Within BEEF-vdW, CaRhP [Pnma, no. 62] is found to have a density of 5.41 g/cm³ and a states at Fermi level of 0.50 per eV per atom.

When PbO (Pbcm) is measured, the density is 9640 kg/m³ (yellow, 298 K) and the cohesive energy is 3.4134 eV per atom (yellow, 0 K). beta-plumbous oxide [Pbcm, no. 57] was studied in r²SCAN, where its density equals 9.04 g/cm³, its energy above competing phases equals 11 meV/atom and its cohesive energy equals 4.07 eV/atom.

Within r²SCAN, ZrSnO3 [R-3c] is found to have a density of 6.18 g/cm³ and a cohesive energy of 6.03 eV/atom.

Within r²SCAN, Li2Cd2Zn [P4/m, no. 83] is found to have a density of 5.93 g/cm³, an energy above competing phases of 62 meV/atom, a cohesive energy of 1.53 eV/atom and a states at Fermi level of 0.26 per eV per atom.

NbRu [P4/mmm, no. 123] was studied in r²SCAN, where its density equals 10.21 g/cm³, its cohesive energy equals 6.59 eV/atom and its states at Fermi level equals 1.12 per eV per atom.

Within r²SCAN, Y2HgS4 [Fd-3m] is found to have a density of 4.70 g/cm³, an energy above competing phases of 16 meV/atom and a cohesive energy of 4.70 eV/atom.

Within r2SCAN+rVV10, K2TlAsS3 [P213, no. 198] is found to have a density of 3.78 g/cm³ and a cohesive energy of 3.24 eV/atom.

Ba2Ag2I [R-3m, no. 166] was studied in r2SCAN+rVV10, where its density equals 5.70 g/cm³, its energy above competing phases equals -28 meV/atom, its cohesive energy equals 3.28 eV/atom and its states at Fermi level equals 0.65 per eV per atom.